Calculated properties

formula; symmetry; system; method; result
ZnSnO2; #11; under an applied pressure of 15 GPa; r²SCAN+D3(BJ); "lattice parameter a 4.537 Å; unit-cell edge length b 3.151 Å; lattice parameter c 7.008 Å; density ρ 7.203 g/cm3; average nearest-neighbor distance 2.003 Å; minimum distance from Sn to its nearest neighbors 2.059 Å"
WZrGe2Si2; #12; under an applied pressure of 2.5 GPa; r2SCAN; "lattice parameter a 8.853 Å; unit-cell edge length b 3.301 Å; lattice parameter c 6.847 Å; density ρ 8.484 g/cm3; average nearest-neighbor distance 2.672 Å; mean Zr-site bond distance (CN = 10) 2.819 Å"
MoCrSm2O8; #119; +1.5% [001] uniaxial strain; PBEsol; "lattice parameter a 7.341 Å; lattice parameter c 6.569 Å; density ρ 5.409 g/cm3; average nearest-neighbor distance 1.844 Å; minimum distance from Cr to its nearest neighbors 1.698 Å; longest Cr–neighbour distance in the first coordination sphere 1.698 Å"
Y3Mg2; #123; under an applied pressure of 6 GPa; r2SCAN; "lattice parameter a 3.631 Å; lattice parameter c 19.49 Å; density ρ 4.077 g/cm3; average nearest-neighbor distance 3.197 Å"